First-principles data

[ωB97M-V//r²SCAN+rVV10] H-passivated 4H-SiC(0001), reaction CH3(g) + H* → CH4(g) (abstraction by a radical) at a surface Si atom, 0.98 nm² cell (remark: not checked against measurements): adsorption energy before reaction, E(adsorbed) − E(separated) = -0.10 eV, energy change on going from the separated reactants to the separated products = -0.70 eV, pre-desorption reaction energy, from separated reactants to adsorbed products = -0.80 eV, desorption energy of the volatile product = 0.10 eV
[LAK] Ca3Al2Ge2 in Immm, #71, r2SCAN structure, axes a < b < c: Sharvin conductance per unit area through the (111) plane = 0.248 ×10¹⁵ S/m²